crystal & system & method & remark & result \\
\hline
short-circuited Ti/wz-ZnO/Ti heterostructure with all layers (0001)-oriented & 8 cation planes thick, hcp Ti strained to fit the film, single domain, at the interface that the polarization points away from & r2SCAN+rVV10 & not checked against measurements; an electrode reconstructed; an interface reacted & areal number density of film O to electrode Ti contacts 44.3 per nm²; minimum distance between O in the film and Ti in the electrode 1.91 Å; mean separation of film O and electrode Ti atoms in contact across the interface 2.01 Å; areal number density of film Zn to electrode Ti contacts 22.2 per nm²; minimum distance between Zn in the film and Ti in the electrode 2.70 Å; mean separation of film Zn and electrode Ti atoms in contact across the interface 2.86 Å \\
orthorhombic (Pca2_1) Hf0.5Zr0.5O2(001) ferroelectric capacitor with Ti-terminated TiN(111) electrodes at zero bias & 8 cation planes thick, ordered alloy, at +1% biaxial strain, rock-salt TiN strained to fit the film, abrupt single-domain model, polarization counted from cubic fluorite, at the interface that the polarization points toward & r2SCAN+rVV10 & not checked against measurements; the film reconstructed here & areal number density of film O to electrode Ti contacts 19.8 per nm²; minimum distance between O in the film and Ti in the electrode 1.98 Å; mean separation of film O and electrode Ti atoms in contact across the interface 2.15 Å; areal number density of film Zr to electrode Ti contacts 13.6 per nm²; minimum distance between Zr in the film and Ti in the electrode 2.86 Å; mean separation of film Zr and electrode Ti atoms in contact across the interface 3.33 Å \\
a shorted capacitor of polar (Pca21) ZrO2 (001) between Ti-ended TiN(111) electrodes & 8 cation planes thick, rock-salt TiN strained to fit the film, abrupt single-domain model, polarization counted from cubic fluorite, with 1 O added for each outermost cation at its top interface, polarized toward the top interface, at the interface that the polarization points toward & r2SCAN+rVV10 & not checked against measurements; the film reconstructed here & areal number density of film O to electrode Ti contacts 37.5 per nm²; minimum distance between O in the film and Ti in the electrode 2.07 Å; mean separation of film O and electrode Ti atoms in contact across the interface 2.19 Å; areal number density of film Zr to electrode Ti contacts 22.5 per nm²; minimum distance between Zr in the film and Ti in the electrode 3.02 Å; mean separation of film Zr and electrode Ti atoms in contact across the interface 3.40 Å \\